Task: estimate the MACE-MPA-0 (machine-learned potential) result for the (110) surface of zinc-blende GaP (5.8 Å thin film).
Answer: E_surf 0.74 J m-2
Measurements on it find a surface energy of 1.5 J/m² (single crystal, (110) face, indentation bend fracture).

Q: What does SCAN give for the (001) surface of Cd [#225] (13.5 Å thin film) (remark: doubtful: it includes the strain energy of another functional's geometry)?
A: The E_surf is 0.69 J m-2.
Experiment gives Cd (phase not stated) a mean surface energy of 0.675 J/m² (563 to 573 K).

Q: What does DFT (PBEsol) give for the (11-20) surface of CdZnSSe [#160] (10.0 Å thin film)?
A: The E_surf is 0.27 J m-2.

Q: What does DFT (PBE) give for the (100) surface of BaTeS2 [P-421m] (7.2 Å film) (remark: doubtful: it includes the strain energy of another functional's geometry)?
A: The E_surf is 0.24 J m-2.